DFT results

monoclinic LiBa2Mg2Ga5N8 [P2/m, #10]
functional: r²SCAN
ρ_calc: 5.61 g cm⁻³
E_compound − E_competing phases: 21 meV per atom
cohesive energy E_c: 4.14 eV atom⁻¹

rhombohedral thallium lead fluoride (TlPbF3) [R3m, #160]
functional: r²SCAN+rVV10
formation energy: -2.25 eV atom⁻¹